{"compound": "dyscrasite (Ag3Sb)", "space_group": "Pmm2", "method": "r²SCAN", "single-crystal elastic constant C44 [GPa]": 29.8, "single-crystal elastic constant C55 [GPa]": 13.3, "single-crystal elastic constant C66 [GPa]": 19.2}
{"compound": "KNa2NiO2", "space_group": "P21/c", "method": "r²SCAN", "single-crystal elastic constant C11 [GPa]": 43.3, "single-crystal elastic constant C12 [GPa]": 34.0, "single-crystal elastic constant C13 [GPa]": 43.5, "single-crystal elastic constant C22 [GPa]": 66.1, "single-crystal elastic constant C23 [GPa]": 26.5, "single-crystal elastic constant C33 [GPa]": 71.3}
{"compound": "NaAgF6", "space_group": "R-3", "method": "r²SCAN", "single-crystal elastic constant C11 [GPa]": 30.3, "single-crystal elastic constant C12 [GPa]": 8.3, "single-crystal elastic constant C13 [GPa]": 15.3, "single-crystal elastic constant C33 [GPa]": 33.4, "single-crystal elastic constant C44 [GPa]": 16.8, "single-crystal elastic constant C14 [GPa]": -6.9}
{"compound": "La3Au8Al3", "space_group": "C2/m", "method": "r²SCAN", "single-crystal elastic constant C46 [GPa]": -4.2}